Q: What does rev-vdW-DF2 give for CH3C(CH3)C(CH3)CH3 adsorbed on Al-terminated RuAl(100)?
A: The zero-point energy change on adsorption is -0.03 eV, the net Bader charge on the adsorbate is -1.47 e, the work function change on adsorption (one adsorbate per 1.07 nm²) is 0.42 eV and the highest harmonic wavenumber of the adsorbate is 2948 cm-1.

Q: What does rev-vdW-DF2 give for CO2 on (010)-oriented ScSi with a mixed Sc/Si terminating layer (crystal axes chosen so that c < a < b) (remark: the program warned about an electronic state)?
A: The zero-point energy change on adsorption is -0.03 eV, the net Bader charge on the adsorbate is -2.30 e, the work function change on adsorption (one adsorbate per 1.16 nm²) is 0.43 eV and the highest harmonic wavenumber of the adsorbate is 1110 cm-1.

Q: What does rev-vdW-DF2 give for AlH2Cl_ads on copper (111)?
A: The zero-point energy change on adsorption is 0.04 eV, the net Bader charge on the adsorbate is 0.24 e, the work function change on adsorption (one adsorbate per 0.9 nm²) is 0.35 eV and the highest harmonic wavenumber of the adsorbate is 1344 cm-1.

Task: estimate the rev-vdW-DF2 result for Al(C2H5)2(acac) on Al/Co-terminated CoAl(110) (acac: acetylacetonate) (remark: the program warned about an electronic state).
Answer: zero-point energy change on adsorption -0.06 eV, net Bader charge on the adsorbate -1.43 e, work function change on adsorption (one adsorbate per 1.6 nm²) -0.51 eV and highest harmonic wavenumber of the adsorbate 3024 cm-1

Q: What does rev-vdW-DF2 give for cyclo[CH2CH2CH2CHCH] adsorbed on Al-terminated γ-TiAl(110)?
A: The zero-point energy change on adsorption is 0.01 eV, the net Bader charge on the adsorbate is -0.08 e, the work function change on adsorption (one adsorbate per 1.37 nm²) is -0.46 eV and the highest harmonic wavenumber of the adsorbate is 3093 cm-1.

Task: estimate the rev-vdW-DF2 result for SiHF3 adsorbed on Si-terminated Mo3Si(110).
Answer: zero-point energy change on adsorption -0.03 eV, net Bader charge on the adsorbate -0.54 e, work function change on adsorption (one adsorbate per 1.35 nm²) 0.52 eV and highest harmonic wavenumber of the adsorbate 1654 cm-1

Task: estimate the rev-vdW-DF2 result for AlH(CH3)Cl* on Al/Sc-terminated Al3Sc(111) (remark: some starts fell apart, so it may be short-lived).
Answer: zero-point energy change on adsorption 0.03 eV, work function change on adsorption (one adsorbate per 1.16 nm²) 0.03 eV and highest harmonic wavenumber of the adsorbate 3018 cm-1

Q: What does rev-vdW-DF2 give for Si-terminated tetragonal WSi2(112) with adsorbed cyclo[CH2CH2CH2CH2CHCH]?
A: The zero-point energy change on adsorption is 0.04 eV, the net Bader charge on the adsorbate is -1.14 e, the work function change on adsorption (one adsorbate per 1.24 nm²) is -0.41 eV and the highest harmonic wavenumber of the adsorbate is 2966 cm-1.

Q: What does rev-vdW-DF2 give for AlClI2 adsorbed on Al-terminated θ-CuAl2(001)?
A: The zero-point energy change on adsorption is 0.01 eV, the net Bader charge on the adsorbate is -1.12 e, the work function change on adsorption (one adsorbate per 1.46 nm²) is 0.64 eV and the highest harmonic wavenumber of the adsorbate is 492 cm-1.

Task: estimate the rev-vdW-DF2 result for CH3CCH adsorbed on Si-terminated C49-TiSi2(021) (axes a < c < b).
Answer: zero-point energy change on adsorption 0.08 eV, net Bader charge on the adsorbate -1.49 e, work function change on adsorption (one adsorbate per 1.36 nm²) -0.36 eV and highest harmonic wavenumber of the adsorbate 3004 cm-1

Q: What does rev-vdW-DF2 give for SiHI3* on Ni/Si-terminated NiSi(111)?
A: The zero-point energy change on adsorption is -0.03 eV, the net Bader charge on the adsorbate is -0.04 e, the work function change on adsorption (one adsorbate per 1.16 nm²) is -0.37 eV and the highest harmonic wavenumber of the adsorbate is 1680 cm-1.

Q: What does rev-vdW-DF2 give for NO* on N/Ti-terminated TiN(100)?
A: The zero-point energy change on adsorption is 0.05 eV, the net Bader charge on the adsorbate is -1.01 e, the work function change on adsorption (one adsorbate per 1.07 nm²) is 0.78 eV and the highest harmonic wavenumber of the adsorbate is 1094 cm-1.

Task: estimate the rev-vdW-DF2 result for cyclo[CH2CH2CH2CH2CH2CH2CH2CH2] adsorbed on Si-terminated PtSi(011) (axes b < a < c).
Answer: zero-point energy change on adsorption -0.01 eV, net Bader charge on the adsorbate -0.06 e, work function change on adsorption (one adsorbate per 1.58 nm²) -0.14 eV and highest harmonic wavenumber of the adsorbate 2957 cm-1

Q: What does rev-vdW-DF2 give for SiF3I* on Co/Si-terminated CoSi(100)?
A: The zero-point energy change on adsorption is 0.01 eV, the net Bader charge on the adsorbate is 0.03 e, the work function change on adsorption (one adsorbate per 1.17 nm²) is -0.22 eV and the highest harmonic wavenumber of the adsorbate is 946 cm-1.

Q: What does rev-vdW-DF2 give for MoOI4 adsorbed on Si-terminated t-MoSi2(112) (remark: the surface itself rearranges; some starts fell apart, so it may be short-lived)?
A: The zero-point energy change on adsorption is 0.01 eV, the net Bader charge on the adsorbate is -1.48 e, the work function change on adsorption (one adsorbate per 1.24 nm²) is 0.68 eV and the highest harmonic wavenumber of the adsorbate is 576 cm-1.

Q: What does rev-vdW-DF2 give for AlCl_ads on nickel (111)?
A: The zero-point energy change on adsorption is 0.04 eV, the net Bader charge on the adsorbate is 1.00 e, the work function change on adsorption (one adsorbate per 0.85 nm²) is 0.26 eV and the highest harmonic wavenumber of the adsorbate is 574 cm-1.

Task: estimate the rev-vdW-DF2 result for Al(CH3CH(CH2)CH3)2I on Al-terminated Al3Ti(110) (remark: some starts fell apart, so it may be short-lived).
Answer: zero-point energy change on adsorption 0 eV, net Bader charge on the adsorbate -0.95 e, work function change on adsorption (one adsorbate per 1.87 nm²) -0.08 eV and highest harmonic wavenumber of the adsorbate 3003 cm-1

Q: What does rev-vdW-DF2 give for CH3F_ad on N-term. ε-TaN(10-11)?
A: The zero-point energy change on adsorption is 0.04 eV, the net Bader charge on the adsorbate is -0.02 e, the work function change on adsorption (one adsorbate per 1.12 nm²) is -0.64 eV and the highest harmonic wavenumber of the adsorbate is 3093 cm-1.

Task: estimate the rev-vdW-DF2 result for C6H6 adsorbed on Rh(111) (remark: some starts fell apart, so it may be short-lived).
Answer: zero-point energy change on adsorption -0.03 eV, net Bader charge on the adsorbate -0.13 e, work function change on adsorption (one adsorbate per 1.01 nm²) -0.99 eV and highest harmonic wavenumber of the adsorbate 3051 cm-1

Task: estimate the rev-vdW-DF2 result for CH3NNH adsorbed on Pt(111).
Answer: zero-point energy change on adsorption 0.06 eV, net Bader charge on the adsorbate 0.05 e, work function change on adsorption (one adsorbate per 1.29 nm²) -1.27 eV and highest harmonic wavenumber of the adsorbate 3273 cm-1

Task: estimate the rev-vdW-DF2 result for SiCl2F2 adsorbed on Si-terminated MnP-type RhSi(011) (axes b < a < c).
Answer: zero-point energy change on adsorption 0.02 eV, net Bader charge on the adsorbate -0.05 e, work function change on adsorption (one adsorbate per 1.58 nm²) 0.03 eV and highest harmonic wavenumber of the adsorbate 940 cm-1

Q: What does rev-vdW-DF2 give for C2H6 adsorbed on Co/Si-terminated CoSi2(110)?
A: The zero-point energy change on adsorption is 0 eV, the net Bader charge on the adsorbate is -0.01 e, the work function change on adsorption (one adsorbate per 1.21 nm²) is -0.22 eV and the highest harmonic wavenumber of the adsorbate is 3017 cm-1.

Q: What does rev-vdW-DF2 give for BH3_ads on tungsten (110)?
A: The zero-point energy change on adsorption is 0.07 eV, the net Bader charge on the adsorbate is -0.74 e, the work function change on adsorption (one adsorbate per 1.14 nm²) is -0.10 eV and the highest harmonic wavenumber of the adsorbate is 2042 cm-1.

Q: What does rev-vdW-DF2 give for Al(CH3)3_ads on ruthenium (0001) (remark: some starts fell apart, so it may be short-lived)?
A: The zero-point energy change on adsorption is -0.03 eV, the net Bader charge on the adsorbate is 0.36 e, the work function change on adsorption (one adsorbate per 1.02 nm²) is -0.97 eV and the highest harmonic wavenumber of the adsorbate is 3005 cm-1.